Calculated properties

| compound | space group | case | theory | remark | result |
|---|---|---|---|---|---|
| MgGa2GeO6 | R3 | - | rSCAN | - | hole mass (harmonic mean over directions) 1.742 m_e |
| Na$_{2}$SiSe$_{3}$ | Cmc2$_{1}$ | - | SCAN | doubtful: the cell isn't fully relaxed | hole mass (harmonic mean over directions) 1.037 m_e |
| K3NaAu2As2 | Pm | - | r2SCAN | - | hole mass (harmonic mean over directions) 1.193 m_e |
| Al$_{3}$Ga$_{2}$InAs$_{6}$ | P3m1 | uniaxially strained by -1.6% along [11$\bar{2}$0] | r2SCAN+D3(BJ) | - | hole mass (harmonic mean over directions) 0.271 m_e |
| LaKF4 | P4/mmm | - | PBEsol | doubtful | hole mass (harmonic mean over directions) 2.618 m_e |
| B7As3Sb4 | R3 | -2.4% biaxial strain in the (0001) plane | PBEsol | - | hole mass (harmonic mean over directions) 0.239 m_e; mean in-plane stress, positive in tension -8.118 GPa |
| melilite-type CuBa$_{2}$Ge$_{2}$O$_{7}$ | - | - | r2SCAN | doubtful | hole mass (harmonic mean over directions) 1.602 m_e |
| PbSnO3 | P4mm | - | optB86b-vdW | doubtful | hole mass (harmonic mean over directions) 1.717 m_e |